Computed values

tetragonal Nb$_{2}$CoCu (No. 139) | PET-OMat-S (machine-learned potential) | Voigt–Reuss–Hill shear modulus 33.93 GPa | VRH-averaged elastic modulus E 95.62 GPa | elastic modulus C$_{11}$ 189.4 GPa | elastic modulus C$_{12}$ 182.4 GPa | elastic modulus C$_{13}$ 156.6 GPa | elastic modulus C$_{33}$ 209.4 GPa
Cu5Fe (Cmmm) | PET-OMat-S (machine-learned potential) | Voigt–Reuss–Hill shear modulus 46.62 GPa | VRH-averaged elastic modulus E 125.9 GPa | Poisson's ratio (Voigt–Reuss–Hill average) 0.351 | speed of sound (longitudinal, polycrystalline) 4.826 km/s | shear sound speed (polycrystalline) 2.314 km/s | Debye temperature from elastic wave velocities 339.6 K